First-principles data

* RhAsS (P213): HSE06, with r2SCAN's spin-orbit correction computed photodiode band gap 1.91 eV
* MgCd2Se3 (Imm2, #44): HSE06, with r2SCAN's spin-orbit correction computed photodiode band gap 2.02 eV
* YInO3 (Ibca), wavelength: 193, thickness: 2000, diameter: 50, bias: 3, gap: HSE06, bands: semilocal: HSE06, with r2SCAN's spin-orbit correction computed photodiode band gap 3.62 eV
* AcGaO3 (Pm-3m): HSE06, with r2SCAN's spin-orbit correction computed photodiode band gap 4.91 eV
* Ag2MgGeTe4 (I-4), wavelength: 780, thickness: 2000, diameter: 20, bias: 3, gap: HSE06, bands: semilocal: HSE06, with r2SCAN's spin-orbit correction computed photodiode band gap 0.95 eV
* InSb3S6 (R3m, #160): HSE06, with r2SCAN's spin-orbit correction computed photodiode band gap 0.89 eV
* BaSe3 (P-421m): HSE06, with r2SCAN's spin-orbit correction computed photodiode band gap 1.85 eV
* Rb3BiO4 (R3c): HSE06, with r2SCAN's spin-orbit correction computed photodiode band gap 3.30 eV